{"compound": "In4Bi3SbS12", "space_group": "Pm", "method": "DFT-PBEsol", "volume [Å³ per atom]": 23.5}